DFT results

Within MACE-MPA-0 (machine-learned potential), Al$_4$AuNiSr$_2$ (Amm2) ((001)-plane biaxial strain: -3%, cell clamped out of plane) is found to have an energy difference ΔE with respect to the unstrained lattice of 23.66 meV atom⁻¹ and a mean in-plane stress σ$_∥$ (positive = tensile) of -6.139 GPa.
Within PET-MAD-S 1.6 (machine-learned potential), Al$_5$MgSc$_4$ (P4/mmm) (under biaxial strain of -1.5% in the (001) plane) is found to have an energy difference ΔE with respect to the unstrained lattice of 1.302 meV atom⁻¹ and a mean in-plane stress σ$_∥$ (positive = tensile) of -0.687 GPa.
ordered Cd$_{0.875}$Zn$_{0.125}$Se$_{0.125}$Te$_{0.875}$ (R3m) (under biaxial strain of -1% in the (0001) plane) was studied in MACE-MPA-0 (machine-learned potential), where its energy difference ΔE with respect to the unstrained lattice equals 1.472 meV atom⁻¹ and its mean in-plane stress σ$_∥$ (positive = tensile) equals -0.681 GPa.
Within r²SCAN+rVV10, Mo$_2$ReTe$_8$V (Imm2) (under biaxial strain of -1% in the (010) plane) is found to have an energy difference ΔE with respect to the unstrained lattice of 2.535 meV atom⁻¹ and a mean in-plane stress σ$_∥$ (positive = tensile) of -1.564 GPa.
ordered Mg$_{0.25}$Cd$_{0.75}$Se (C2/m) (uniaxial ε_[100] = +3%, ε$_⊥$ = 0) was studied in r²SCAN, where its energy difference ΔE with respect to the unstrained lattice equals 6.534 meV atom⁻¹ and its σ (uniaxial, tension positive) equals 3.292 GPa.
Fe$_3$Ni$_4$Pt (C2/m) (under biaxial strain of -1.5% in the (010) plane) was studied in EAM (force field), where its energy difference ΔE with respect to the unstrained lattice equals 2.486 meV atom⁻¹ and its mean in-plane stress σ$_∥$ (positive = tensile) equals -2.473 GPa.
Within HISS, CuAu-I-type MnPt (+0.75% [100] uniaxial strain) is found to have an energy difference ΔE with respect to the unstrained lattice of 0.565 meV atom⁻¹ and a σ (uniaxial, tension positive) of 1.387 GPa.
RbSe$_4$TlY$_2$ (P-6m2) (under biaxial strain of -1% in the (11-20) plane) was studied in MACE-MPA-0 (machine-learned potential), where its energy difference ΔE with respect to the unstrained lattice equals 1.386 meV atom⁻¹ and its mean in-plane stress σ$_∥$ (positive = tensile) equals -0.725 GPa.
Within PET-MAD-S 1.6 (machine-learned potential), Br$_4$Na$_2$Zn (Cmmm) (under biaxial strain of +1% in the (001) plane) is found to have an energy difference ΔE with respect to the unstrained lattice of 0.589 meV atom⁻¹ and a mean in-plane stress σ$_∥$ (positive = tensile) of 0.329 GPa.
Co$_2$Ge$_3$Ni$_5$Si (P3m1) ([1-100]–[11-20] shear strain: +3.6%) was studied in MACE-MPA-0 (machine-learned potential), where its energy difference ΔE with respect to the unstrained lattice equals 2.292 meV atom⁻¹ and its σ$_{shear}$ equals 1.664 GPa.
Cu2Sb-type MnAlGe (P4/nmm) (+1% uniaxial strain along [100]) was studied in HSE06 (remark: doubtful), where its energy difference ΔE with respect to the unstrained lattice equals 0.602 meV atom⁻¹ and its σ (uniaxial, tension positive) equals 1.061 GPa.
CoTi (Pm-3m) (-2.4% [111] uniaxial strain) was studied in BEEF-vdW, where its energy difference ΔE with respect to the unstrained lattice equals 4.883 meV atom⁻¹ and its σ (uniaxial, tension positive) equals -4.707 GPa.
ZrTe5 (Cmcm) (+1.5% uniaxial strain along [001]) was studied in LDA, where its energy difference ΔE with respect to the unstrained lattice equals 1.304 meV atom⁻¹ and its σ (uniaxial, tension positive) equals 0.769 GPa.
Within PBEsol, CaGeO$_7$SiZr (P1) ((001)-plane biaxial strain: -2.4%, cell clamped out of plane) (remark: doubtful: two programs disagree under PBEsol) is found to have an energy difference ΔE with respect to the unstrained lattice of 14.75 meV atom⁻¹.
Within PET-OMat-S (machine-learned potential), kyanite (Al$_2$O$_5$Si) (-1.5% [010] uniaxial strain) is found to have an energy difference ΔE with respect to the unstrained lattice of 2.101 meV atom⁻¹ and a σ (uniaxial, tension positive) of -4.752 GPa.
Within PET-OMat-S (machine-learned potential), In$_7$Te (Fm-3m) (+1.6% [111] uniaxial strain) is found to have an energy difference ΔE with respect to the unstrained lattice of 0.674 meV atom⁻¹ and a σ (uniaxial, tension positive) of 0.476 GPa.
Within PBEsol, BiP$_2$Sc$_3$ (P6$_3$/mmc) (-3% [0001] uniaxial strain) is found to have an energy difference ΔE with respect to the unstrained lattice of 5.897 meV atom⁻¹ and a σ (uniaxial, tension positive) of -3.005 GPa.
CH3F2NOS (P-1) (+1% biaxial strain in the (100) plane) was studied in r²SCAN+D3(BJ), where its energy difference ΔE with respect to the unstrained lattice equals 0.124 meV atom⁻¹ and its mean in-plane stress σ$_∥$ (positive = tensile) equals 0.181 GPa.
Within MACE-MPA-0 (machine-learned potential), NiOZr$_3$ (Cmcm) (under biaxial strain of +1.5% in the (010) plane) is found to have an energy difference ΔE with respect to the unstrained lattice of 4.425 meV atom⁻¹ and a mean in-plane stress σ$_∥$ (positive = tensile) of 2.721 GPa.
ordered TiSi$_{0.75}$Ge$_{0.25}$ (P2/m) (+4.5% [100] uniaxial strain) was studied in PET-OMAD-S (machine-learned potential), where its energy difference ΔE with respect to the unstrained lattice equals 6.858 meV atom⁻¹ and its σ (uniaxial, tension positive) equals 3.309 GPa.
AsGa$_2$N (R3m) (under biaxial strain of -0.8% in the (0001) plane) was studied in SevenNet-0 (machine-learned potential), where its energy difference ΔE with respect to the unstrained lattice equals 0.902 meV atom⁻¹ and its mean in-plane stress σ$_∥$ (positive = tensile) equals -0.990 GPa.
Within LAK, ordered In$_{0.4}$Ga$_{0.6}$As (Imm2) (under biaxial strain of +3% in the (001) plane) is found to have an energy difference ΔE with respect to the unstrained lattice of 13.90 meV atom⁻¹ and a mean in-plane stress σ$_∥$ (positive = tensile) of 2.728 GPa.
Within MEAM (force field), CoCu$_{11}$ (C2/m) (under biaxial strain of +1.5% in the (010) plane) is found to have an energy difference ΔE with respect to the unstrained lattice of 4.068 meV atom⁻¹ and a mean in-plane stress σ$_∥$ (positive = tensile) of 3.636 GPa.
Ga$_2$Mg$_3$Pd$_4$ (P-3m1) (under biaxial strain of +2.4% in the (0001) plane) was studied in r²SCAN+SOC (remark: doubtful), where its energy difference ΔE with respect to the unstrained lattice equals 12.23 meV atom⁻¹.
ordered Cd$_{0.5}$Zn$_{0.5}$Te (R3m) (under biaxial strain of -2% in the (0001) plane) was studied in PBEsol, where its energy difference ΔE with respect to the unstrained lattice equals 6.881 meV atom⁻¹ and its mean in-plane stress σ$_∥$ (positive = tensile) equals -1.755 GPa.
Mg3BN3 (P4/mmm) (+0.75% biaxial strain in the (100) plane) was studied in PET-MAD-S 1.6 (machine-learned potential), where its energy difference ΔE with respect to the unstrained lattice equals 1.190 meV atom⁻¹ and its mean in-plane stress σ$_∥$ (positive = tensile) equals 2.345 GPa.
ordered ScTa$_{0.5}$Nb$_{0.5}$O$_4$ (Pnc2) ((001)-plane biaxial strain: +2.4%, cell clamped out of plane) was studied in MACE-MPA-0 (machine-learned potential), where its energy difference ΔE with respect to the unstrained lattice equals 17.68 meV atom⁻¹ and its mean in-plane stress σ$_∥$ (positive = tensile) equals 9.421 GPa.
MnP-type PW (Pnma) ([001]–[100] shear strain: +3.6%) was studied in PET-OMat-S (machine-learned potential), where its energy difference ΔE with respect to the unstrained lattice equals 8.700 meV atom⁻¹ and its σ$_{shear}$ equals 5.235 GPa.
Pd2Si (P-62m) (+1.5% uniaxial strain along [11-20]) was studied in SevenNet-0 (machine-learned potential) (remark: doubtful: it relaxed to a cell whose proportions differ from the given one's by over 8%), where its energy difference ΔE with respect to the unstrained lattice equals 0.554 meV atom⁻¹ and its σ (uniaxial, tension positive) equals 0.812 GPa.
Within MEAM (force field), Ni$_4$Pd$_5$ (Immm) (-1% [100] uniaxial strain) is found to have an energy difference ΔE with respect to the unstrained lattice of 0.784 meV atom⁻¹ and a σ (uniaxial, tension positive) of -1.937 GPa.
Within PBEsol, CdInLiSe$_3$ (Cm) (under biaxial strain of +3% in the (010) plane) is found to have an energy difference ΔE with respect to the unstrained lattice of 9.058 meV atom⁻¹ and a mean in-plane stress σ$_∥$ (positive = tensile) of 1.798 GPa.
PtAu5 (P-62m) (-1% uniaxial strain along [1-100]) was studied in r²SCAN (remark: doubtful), where its energy difference ΔE with respect to the unstrained lattice equals 0.854 meV atom⁻¹.